TlAgThCl6 (P-31c, no. 163); r2SCAN shifted to the HSE06 gap + SOC; refractive index at 589 nm (across c): 1.83; refractive index at 589 nm (along c): 1.82
CsAs4O6I (P6/mmm); r2SCAN+rVV10 shifted to the HSE06 gap; refractive index at 589 nm (across c): 2.16; refractive index at 589 nm (along c): 1.98
RbNaTl2Br8 (I-4, no. 82); r2SCAN+rVV10 shifted to the HSE06 gap; refractive index at 589 nm (across c): 2.13; refractive index at 589 nm (along c): 2.05
FrK2Ag3Bi2 (R-3m); r2SCAN shifted to the HSE06 gap + SOC; refractive index at 589 nm (across c): 4.05; refractive index at 589 nm (along c): 4.42
Ti2TeS6 (C2/m, no. 12); r2SCAN+rVV10 shifted to the HSE06 gap; refractive index at 589 nm (at 46° from a): 2.15; refractive index at 589 nm (along b): 2.73; refractive index at 589 nm (at 32° from c): 3.28
CsBi(CO3)2 (C2/c, no. 15); r2SCAN shifted to the HSE06 gap + SOC; refractive index at 589 nm (at 15° from c): 1.76; refractive index at 589 nm (along b): 1.80; refractive index at 589 nm (at 37° from a): 1.86
Rb3Pb2Br2Cl5 (I4/mmm); r2SCAN shifted to the HSE06 gap + SOC; refractive index at 589 nm (across c): 2.10; refractive index at 589 nm (along c): 2.04
Na2TeBr6 (R-3, no. 148); r2SCAN shifted to the HSE06 gap + SOC; refractive index at 589 nm (across c): 2.44; refractive index at 589 nm (along c): 2.45
FrMn(HSO4)(SO4)·2H2O (P1, no. 1); r2SCAN+U shifted to the HSE06 gap; refractive index at 589 nm (at 24° from c): 1.55; refractive index at 589 nm (at 41° from a): 1.57; refractive index at 589 nm (at 51° from b): 1.58
orthorhombic Pb2MnWO6 (Pnma, no. 62); r2SCAN+U shifted to the HSE06 gap; refractive index at 589 nm (along a): 2.44; refractive index at 589 nm (along b): 2.53; refractive index at 589 nm (along c): 2.43
NiRh2F12 (P-1, no. 2); r2SCAN+U+rVV10 shifted to the HSE06 gap; refractive index at 589 nm (at 31° from b): 1.98; refractive index at 589 nm (at 28° from c): 2.64; refractive index at 589 nm (at 41° from a): 2.05
low-temperature monoclinic BiPO4; r2SCAN shifted to the HSE06 gap; refractive index at 589 nm (perpendicular to the ab plane): 2.02; refractive index at 589 nm (along b): 2.02; refractive index at 589 nm (along a): 2.07
Na2CaPbF8 (Pmmm, no. 47); r2SCAN shifted to the HSE06 gap; refractive index at 589 nm (along a): 1.55; refractive index at 589 nm (along b): 1.54; refractive index at 589 nm (along c): 1.59
C13H9BrN2O2 (P2_1, no. 4); r2SCAN+rVV10 shifted to the HSE06 gap; refractive index at 589 nm (at 16° from a): 1.68; refractive index at 589 nm (along b): 2.14; refractive index at 589 nm (at 12° from c): 2.76
Rb2Ce2PaSe6 (C2/m, no. 12); r2SCAN+rVV10 shifted to the HSE06 gap; refractive index at 589 nm (perpendicular to the ab plane): 2.11; refractive index at 589 nm (along a): 2.37; refractive index at 589 nm (along b): 2.37
SrOsO3 (C2/m, no. 12); r2SCAN shifted to the HSE06 gap; refractive index at 589 nm (at 4° from b): 2.33; refractive index at 589 nm (at 31° from a): 2.63; refractive index at 589 nm (at 44° from c): 3.03
Mg2PSe (Cmmm, no. 65); r2SCAN shifted to the HSE06 gap; refractive index at 589 nm (along a): 2.88; refractive index at 589 nm (along b): 2.82; refractive index at 589 nm (along c): 2.73
Rb5Se3 (I4/m); r2SCAN+rVV10 shifted to the HSE06 gap; refractive index at 589 nm (across c): 1.97; refractive index at 589 nm (along c): 2.09
C16H13ClN2S (P-1, no. 2); r2SCAN+rVV10 shifted to the HSE06 gap; refractive index at 589 nm (at 37° from a): 1.62; refractive index at 589 nm (at 26° from b): 2.13; refractive index at 589 nm (at 51° from c): 2.95
RbLi2Br2Cl (Cmcm); r2SCAN+rVV10 shifted to the HSE06 gap; refractive index at 589 nm (along a): 1.67; refractive index at 589 nm (along b): 1.66; refractive index at 589 nm (along c): 1.67
K4OBr2 (I4/mmm); r2SCAN+rVV10 shifted to the HSE06 gap; refractive index at 589 nm (across c): 1.66; refractive index at 589 nm (along c): 1.67
Ag2In2GeS6 (Cc, no. 9); r2SCAN shifted to the HSE06 gap; refractive index at 589 nm (along b): 2.57; refractive index at 589 nm (at 32° from c): 2.61; refractive index at 589 nm (at 13° from a): 2.62
K3Ta2AsS11 (Cc); r2SCAN shifted to the HSE06 gap; refractive index at 589 nm (along b): 2.40; refractive index at 589 nm (at 46° from c): 2.46; refractive index at 589 nm (at 36° from a): 2.69
C16H16Au2Cl4CuN10 (C2/m, no. 12); r2SCAN+rVV10 shifted to the HSE06 gap; refractive index at 589 nm (along b): 1.60; refractive index at 589 nm (at 13° from c): 1.71; refractive index at 589 nm (at 28° from a): 1.85